First-principles data

ordered Ga<sub>0.8</sub>Al<sub>0.2</sub>Sb (I-4) was studied in DFT (r2SCAN), where its lowest optical-branch frequency at the BZ center (negative for an imaginary mode) equals 72.46 cm^-1, its lattice thermal conductivity (κ<sub>xx</sub> + κ<sub>yy</sub> + κ<sub>zz</sub>)/3 at 300 K equals 37.84 W/m-K, its in-plane (⊥ c) lattice thermal conductivity at 300 K equals 37.65 W/m-K, its κ<sub>ph</sub> ∥ c at 300 K equals 38.24 W/m-K and its average lattice thermal conductivity of the isotopically pure crystal at 300 K equals 38.62 W/m-K.
Within DFT (PBEsol), NaMg<sub>2</sub>AlSe<sub>4</sub> (I-42m) is found to have a lowest optical-branch frequency at the BZ center (negative for an imaginary mode) of 63.04 cm^-1, a mean clamped-ion dielectric constant of 4.762, a lattice thermal conductivity (κ<sub>xx</sub> + κ<sub>yy</sub> + κ<sub>zz</sub>)/3 at 300 K of 2.818 W/m-K, an in-plane (⊥ c) lattice thermal conductivity at 300 K of 2.980 W/m-K, a κ<sub>ph</sub> ∥ c at 300 K of 2.495 W/m-K and an average lattice thermal conductivity of the isotopically pure crystal at 300 K of 2.858 W/m-K.
Within DFT (PBEsol), Cs2SnCd2Te4 (C2/m) is found to have a volume of 36.8 Å³ per atom.
Within hybrid DFT (HSE06), Pt5Al3 (Cmmm) is found to have a volume of 14.5 Å³ per atom.
Within hybrid DFT (HSE06), Gd<sub>3</sub>RbNa<sub>2</sub>S<sub>6</sub> (C2/m) is found to have a polycrystalline transverse sound velocity of 2.478 km/s and a Debye characteristic temperature from elastic data of 278.7 K.
Within TPSS, Cs<sub>2</sub>CaCl<sub>4</sub> (I4/mmm) is found to have a computed band gap of 5.54 eV.
Within DFT (r2SCAN), W<sub>3</sub>VCN (Imm2) is found to have a longest C–X distance (X = first-shell neighbor) of 2.130 Å.
AgIn<sub>3</sub>Sb<sub>2</sub>Te<sub>2</sub> (P-4m2) was studied in DFT (PBEsol), where its formation enthalpy equals -0.14 eV atom⁻¹.
Within hybrid DFT (HSE06), CuSn2GaO4 (C2/m) (remark: without LO-TO splitting) is found to have a highest optical phonon frequency at Γ of 654 cm^-1.
In3AlN2SbP (Cm) was studied in PET-OMAD-S (machine-learned potential), where its Debye characteristic temperature from elastic data equals 281.5 K.
Ga<sub>2</sub>GeS (I-42d) was studied in MACE-MPA-0 (machine-learned potential), where its polycrystalline shear modulus in the Voigt-Reuss-Hill approximation equals 22.88 GPa, its E<sub>Hill</sub> equals 60.59 GPa, its elastic tensor component C<sub>11</sub> equals 87.03 GPa, its elastic tensor component C<sub>12</sub> equals 48.59 GPa, its elastic tensor component C<sub>13</sub> equals 45.32 GPa and its elastic tensor component C<sub>33</sub> equals 69.03 GPa.
GaAl<sub>2</sub>BN<sub>4</sub> (I-4) (at 8 gigapascals) was studied in DFT (r2SCAN), where its lowest optical-branch frequency at the BZ center (negative for an imaginary mode) equals 296.8 cm^-1, its lattice thermal conductivity (κ<sub>xx</sub> + κ<sub>yy</sub> + κ<sub>zz</sub>)/3 at 300 K equals 89.24 W/m-K, its in-plane (⊥ c) lattice thermal conductivity at 300 K equals 93.22 W/m-K, its κ<sub>ph</sub> ∥ c at 300 K equals 81.28 W/m-K and its average lattice thermal conductivity of the isotopically pure crystal at 300 K equals 95.85 W/m-K.